Simulation summary

(2×2)-O_fcc/Ir(111) at θ_O = 0.25, C atom (bonded to 3 H and N; C-N 1.35 Å; one of 2 alike) of intact adsorbed ZrCp(NMe2)3, adsorption density 0.98 nm⁻² by r²SCAN ΔSCF on r²SCAN+rVV10 geometries (remark: its lab check passed, but had no case like this) => core-level C 1s binding energy (from the Fermi level, calibrated to one measured line) 284.73 eV
clean RuAl(110), C atom (bonded to 3 H and C) of intact adsorbed HNEtMe, adsorption density 1.00 nm⁻² by PBEsol ΔSCF on r²SCAN+rVV10 geometries (remark: its lab check passed, but had no case like this) => core-level C 1s binding energy (from the Fermi level, calibrated to one measured line) 284.86 eV